Calculated properties

crystal  system  functional  remark  mean radius R_1 of the first coordination shell of Br [Å]  length of the shortest bond to bromine [Å]  largest distance from Br to a nearest neighbor [Å]  displacement of the Br atom from its ideal lattice site [Å]  average nearest-neighbor distance of the replaced atom in the undoped crystal [Å]
β-Ga2O3 (C2/m) with substitutional Br_O at a concentration of 1.6×10²¹ cm⁻³ (2.78% of O sites)  periodic array of neutral dopants, site beside 3 Ga (1 of them tetrahedral), at the undoped r2SCAN lattice, site symmetry m  r2SCAN  not checked against measurements; forms that distort the whole host were lower  2.442  2.438  2.451  0.46  1.909